Formula	Case	Method	Remark	Ti 2p3/2 binding energy shift relative to the substrate peak [eV]
TiSi2(001) (Strukturbericht C54, clean surface)	surface Ti atom (bonded to 8 Si, and to C of the adsorbate; level with the adsorbate-free surface's top heavy atom) beside intact adsorbed W(CO)6, coverage 0.64 per nm²	RPBE ΔSCF on r2SCAN+rVV10 geometries	its lab check passed, but had no case like this; the thin slab distorts; the surface is metastable, as it has a lower form; at best metastable, as a reacted form is lower	0.47
pristine TiN(100)	surface Ti atom (bonded to 5 N, and to O of the adsorbate; 0.1 Å below the adsorbate-free surface's top heavy atom; one of 2 alike) beside intact adsorbed hexafluoroacetylacetone (enol), coverage 0.86 per nm²	RPBE ΔSCF on r2SCAN+rVV10 geometries	its lab check passed, but had no case like this; at best metastable, as a reacted form is lower	0.22